Computed values

| Formula | Symmetry | Functional | Result |
|---|---|---|---|
| hexagonal magnesium iridium boride (MgIr3B2) | #191 | r²SCAN | states at the Fermi level per eV per atom of its element (Ir 5d) 0.20; states at the Fermi level per eV per atom of its element (B 2p) 0.087 |
| triclinic silver mercury neptunium oxide (AgHg2NpO6) | #2 | r²SCAN+rVV10 | electrons per atom (filled shells, Ag 4d) 9.7; band centre from the valence band top (filled shells, Ag 4d) -2.40 eV; electrons per atom (filled shells, Hg 5d) 9.7; band centre from the valence band top (filled shells, Hg 5d) -6.46 eV; electrons per atom (filled shells, Np 6d) 1.8; band centre from the valence band top (filled shells, Np 6d) -4.75 eV |
| triclinic manganese iron oxide (Mn23FeO32) | #2 | r²SCAN+U | electron mass (at 21° from [101]) 0.97 m_e; electron mass (at 19° from [11−1]) 1.5 m_e; electron mass (at 18° from [1−1−1]) 7.0 m_e |
| rhombohedral Sr-Pt-Ga compound SrPt2Ga | #166 | r²SCAN | absorption of a small sphere in water (400 to 700 nm) 23 μm²/μm³; absorption of a small sphere in water (700 to 1350 nm) 4.3 μm²/μm³ |
| orthorhombic Fe-Pt-Cu compound FePt2Cu | #47 | r²SCAN+SOC | magnetic anisotropy constant 2.45 MJ/m³; magnetic anisotropy energy 0.84 meV per magnetic atom; magnetic anisotropy field 7.2 T; magnetic hardness parameter 2.04; bound on the energy product 147 kJ/m³; spin magnetisation 0.86 T |
| cubic perovskite CsMnCl3 | - | HSE06 | theoretical least direct gap 5.51 eV |
| VPt2Al4 | R-3m | r²SCAN | states at Fermi level with spin-orbit coupling 0.36 per eV per atom; cohesive energy with spin-orbit coupling 5.10 eV/atom |
| orthorhombic Ba-Ag-Ga compound Ba3Ag4Ga4 | #71 | r²SCAN | mean Bader basin volume (Ba) 28.4 Å³; mean Bader basin volume (Ag) 27.9 Å³; mean Bader basin volume (Ga) 24.4 Å³ |